Calculated properties

With HSE, we obtain for a neutral Si vacancy (site 1 of 4) in PbSi2C3 [P3m1] (36-atom cell, from the pure elements) (remark: doubtful: it includes the strain energy of another functional's geometry) a defect formation energy of 3.39 eV.
Calculations on In4S2Se3Te [Pm, #6] with SG4 (remark: doubtful: the gap is so narrow that the bands may be crossed or inverted) yield a computed band gap of 0.10 eV.
Calculations on a slab cut parallel to the (0001) plane of CrCo3 (roughly 8 Å in thickness, outermost Co sites occupied by Ir) with PBEsol+SOC (remark: doubtful) yield a largest spin moment on one atom of 0.448 μB.
Calculations on the (010) anti-PbCl2-type rubidium telluride surface (11.0 Å thin film) with r²SCAN yield a surface energy of 0.23 J/m2.
With GGA-PBEsol, we obtain for the (001) FeCoNi surface [Pnma, #62] (14.9 Å thin film) a density of states within about 0.2 eV of the Fermi level of 1.020 states/eV per atom, a spin polarisation near the Fermi level of -66.41 % and a largest spin moment on one atom of 2.945 μB.
With AM05, we obtain for a Mo-on-Tc substitution (Mo_{Tc}) in LiCa2TcH6 [Fm-3m, #225] (1/4 substitution) a net spin moment of the cell of 0.999 μB and a largest spin moment on one atom of 0.666 μB.
With r2SCAN+rVV10, we obtain for Ge substituting for Si in Ti3SiO [Cmcm] (1 in 6) a density of states within about 0.4 eV of the Fermi level of 0.470 states/eV per atom.
Calculations on the (100) surface of Ca4BiTe2Br [I4/mmm] (15.7 Å film) with HISS+SOC yield an ionization energy of 4.07 eV.